First-principles data

PBEsol+D3(BJ) run on silver aluminum selenide (AgAlSe₂) (space group No. 115), +1.5% biaxial strain in the (001) plane finished: energy relative to the unstrained structure = 1.794 meV per atom, average in-plane stress (tensile positive) = 0.826 GPa
HSE run on PtRhB₂ (space group No. 119), at 4.5 GPa finished: density of states within about 0.2 eV of the Fermi energy = 0.334 states/eV per atom, average vF = 6.612 10⁵ m/s